Computed values

With DFT (r2SCAN), we obtain for Pd2Au2Bi [P4/mbm] a formation enthalpy of -0.08 eV/atom.

Calculations on Rh4PdGa5 [P4/mmm] with PET-OMat-S (machine-learned potential) yield a formation enthalpy of -0.63 eV/atom.

With hybrid DFT (HSE06), we obtain for the (110) surface of Ag9Cu [P4/mmm] (8.1 Å film) (remark: doubtful: it includes the strain energy of another functional's geometry) a surface energy of 0.86 J m-2.

With hybrid DFT (HSE06), we obtain for ordered W₀.₅Mo₀.₅Si₀.₅Ge₁.₅ (010) [Cm] (9.8 Å film) a theoretical electronic band gap of 0.00 eV.

Calculations on a Se-for-Ta substitution in B-tantalum pentoxide (1 in 12) with r²SCAN+D3(BJ) yield a substitutional energy of 10.04 eV.

Calculations on a (10-10)-cut slab of Zr₆Ga₂Al (about 13 Å thick (on the ordered crystal's own axes), with Zn for the outermost Ga) with N12 yield a DOS within ~0.2 eV of E_F of 1.539 states/eV per atom.

With r²SCAN+rVV10, we obtain for an atomically thin sheet of TlGeF₂Br [P2₁/m] (2 layers) (remark: doubtful: the cell may not be fully relaxed) an electron affinity (EA) of 3.31 eV.

With HSE12+SOC, we obtain for ordered In₀.₂₅Al₀.₇₅P₀.₅As₀.₅ [R3m] a theoretical electronic band gap of 2.16 eV.

Calculations on K2MgGeS4 [C2] with HISS+SOC yield a theoretical electronic band gap of 4.71 eV.

With r²SCAN+D3(BJ), we obtain for TiNb₃S₈ [P-3m1] a formation enthalpy of -1.33 eV/atom.

Calculations on the (10-10) surface of Ti6N2O [P-31m] (4.5 Å film) with HISS (remark: doubtful: it includes the strain energy of another functional's geometry) yield a surface energy of 2.93 J m-2.

With PET-OMat-S (machine-learned potential), we obtain for Sn₂SiTeSe₂S [Cm] a volume of 32.5 Å³ per atom.